DFT results

HSE06 predicts that InNbO₄ (space group P2/c, no. 13) (ε_biax = -1% in the (001) plane) has a longest O bond length in the first coordination shell of 2.131 Å and a (001) out-of-plane strain of 0.925 %.
HSE06 gives SrMgO₄ (space group C2, no. 5) (ε_biax = +1% in the (100) plane) a longest O bond length in the first coordination shell of 1.477 Å and a (100) out-of-plane strain of -0.712 %.
r2SCAN+D3(BJ) gives CH₃N₃O₂S (space group P-1, no. 2) (at 0.5 gigapascals) a longest O bond length in the first coordination shell of 1.438 Å and a ΔV/V of -3.432 %.
r2SCAN+D3(BJ) gives C₂I₄O₂Pt₂ (space group C2/c, no. 15) (ε_biax = +0.8% in the (010) plane) a longest O bond length in the first coordination shell of 1.137 Å and a (010) out-of-plane strain of -0.902 %.
r2SCAN predicts that Bi3SbO2S4 (space group Cm) (at 1.5 GPa) has a longest O bond length in the first coordination shell of 2.224 Å and a ΔV/V of -5.612 %.
r2SCAN gives ordered CuIn₀.₅Al₀.₅O₂ (space group P2/m, no. 10) (ε_biax = -0.5% in the (100) plane) a longest O bond length in the first coordination shell of 2.187 Å and a (100) out-of-plane strain of 0.520 %.
r2SCAN+D3(BJ) predicts that AgTe₂O₅ (space group C2/c, no. 15) (ε_biax = -0.8% in the (001) plane) has a longest O bond length in the first coordination shell of 2.147 Å and a (001) out-of-plane strain of 0.829 %.
r2SCAN predicts that La4IrO7 (space group C2/m) (-3% uniaxial strain along [010]) has a longest O bond length in the first coordination shell of 2.542 Å and an average strain perpendicular to the loading direction of 1.026 %.
HSE06 predicts that SrPbHf₂O₆ (space group Imm2, no. 44) (ε_biax = -1.5% in the (100) plane) has a longest O bond length in the first coordination shell of 2.078 Å and a (100) out-of-plane strain of 1.038 %.
r2SCAN+D3(BJ) predicts that C15H7Cl2N4O2 (space group P21/c) (at 0.5 GPa) has a longest O bond length in the first coordination shell of 1.237 Å and a ΔV/V of -2.862 %.
HSE06 predicts that Ag₂Mo₂O₇ (space group P-1, no. 2) (ε_biax = -1% in the (100) plane) has a longest O bond length in the first coordination shell of 2.058 Å and a (100) out-of-plane strain of 0.462 %.
r2SCAN predicts that orthorhombic-I ZrO₂ (space group Pbca, no. 61) (ε_biax = -0.8% in the (001) plane) has a longest O bond length in the first coordination shell of 2.227 Å and a (001) out-of-plane strain of 0.565 %.
r2SCAN predicts that LaSc₃O₆ (space group Imm2, no. 44) has a longest O bond length in the first coordination shell of 2.229 Å.
HSE06 gives MgVO₃ (space group Cmcm, no. 63) (ε_biax = +0.8% in the (100) plane) a longest O bond length in the first coordination shell of 2.054 Å and a (100) out-of-plane strain of -0.378 %.
r2SCAN predicts that Ca₂RuO₄ (space group Cmce, no. 64) has a longest O bond length in the first coordination shell of 2.275 Å.
HSE06 predicts that Pb₃O₄ (space group Pbam, no. 55) (ε_[100] = +0.5%, uniaxial) has a longest O bond length in the first coordination shell of 2.497 Å.